NaLu2AuO4 (space group No. 164)
functional: r2SCAN+rVV10
average volume per atom: 14.1 A^3/atom

Li2SrAs2 (space group No. 139)
functional: r2SCAN
average volume per atom: 20.5 A^3/atom

MgV3O4 (space group No. 160)
functional: r2SCAN+U
energetic preference for ferromagnetism over the lowest-lying alternative ordering: -426 meV per magnetic atom

BaFe2(PO4)2 (space group C2)
functional: r2SCAN
E_form: -2.37 eV/atom

WNiIr (space group No. 11)
functional: r2SCAN
magnetic moment per atom: 0.00 μ_B/atom

Na2EuTa2O7 (space group No. 139)
functional: r2SCAN
E_form: -2.94 eV/atom

KMg4Sb3 (space group No. 166)
functional: r2SCAN
E_form: -0.61 eV/atom

Mn6ZnGaC2 (space group No. 225)
functional: r2SCAN
average volume per atom: 12.4 A^3/atom

Hf2Ni3Be14 (space group No. 166)
functional: r2SCAN
crystallographic density Dx: 5.91 g cm⁻³
E_compound − E_competing phases: 2 meV/atom
cohesive energy: 4.53 eV/atom
Fermi-level density of states: 0.34 per eV per atom

RbBiF4 (space group P-3m1)
functional: HSE06
magnetic moment per atom: 0.00 μ_B/atom

CuSi2O5 (space group No. 74)
functional: r2SCAN
E_form: -2.40 eV/atom

Bi2ZnO4 (space group No. 65)
functional: optB86b-vdW
average volume per atom: 15.6 A^3/atom